Compound, Case, Functional, Remark, Result
α-cristobalite SiO2(101) with 4.9 NH2 per nm², "band of the rock of NH2 bonded to Si (mixed with the motion of the slab's own bonds; 7 modes per cell) at the reacting site before the step N-H* + HfCl4 → N-HfCl3* + HCl, 1.6 nm² cell", HSE06-D3(BJ), not checked against measurements; one of several forms of this termination, "infrared intensity I⊥ (per cell, field perpendicular to the surface plane) 160 km/mol"
bare monoclinic HfO2(001), "Si atom (bonded to 4 H, and to O and Hf of the surface) of intact adsorbed SiH4, coverage 0.95 per nm²", PBEsol ΔSCF on r²SCAN+rVV10 geometries, "not checked against measurements; the surface is metastable, as it has a lower form; at best metastable, as a reacted form is lower; a bond of the surface opens", ΔEB(Si 2p3/2) relative to Si bound to 4 H in SiH4(g) 0.04 eV